DFT results

Compound & System & Functional & Remark & Result \\
\hline
low-density amorphous InGaZnO4 (4.75 g/cm³) with an O vacancy & realization no. 7 of the 168-atom cell, electron chemical potential at the CBM, atomic reference ½O2 & HSE06 & a learned potential made the glass; not checked against measurements & minimum formation energy among the sites for charge 0 2.22 eV \\
interstitial H in amorphous In-Sn oxide (In:Sn = 5:1) & 155-atom sample no. 2, Fermi level at the conduction band minimum, against ½H2 & DD-PBE0 & a learned potential made the glass; not checked against measurements & defect formation energy at the lowest-energy site (q = -1, only the hydride counted for q = -1) 0.63 eV \\
interstitial hydrogen in amorphous indium zinc oxide (In:Zn = 1:2) & realization no. 1 of the 156-atom cell, electron chemical potential at the CBM, atomic reference ½H2 & HISS & a learned potential made the glass; not checked against measurements & minimum formation energy among the sites for charge +1 -0.80 eV; defect formation energy at the lowest-energy site (q = -1, only the hydride counted for q = -1) 0.54 eV \\
H interstitial in amorphous In-Sn-Zn-O (In:Sn:Zn = 4:1:1) & realization no. 1 of the 150-atom cell, electron chemical potential at the CBM, atomic reference ½H2 & HISS & a learned potential made the glass; not checked against measurements; includes a lasting rearrangement of the glass & formation energy of a hydroxyl with two nearby trapped electrons at the most stable site in charge state -1 0.00 eV \\
interstitial hydrogen in amorphous indium tin oxide (In:Sn = 9:1) & realization no. 1 of the 153-atom cell, electron chemical potential at the CBM, atomic reference ½H2 & DD-PBE0 & a learned potential made the glass; not checked against measurements; includes a lasting rearrangement of the glass & formation energy of a hydroxyl with two nearby trapped electrons at the most stable site in charge state -1 0.40 eV \\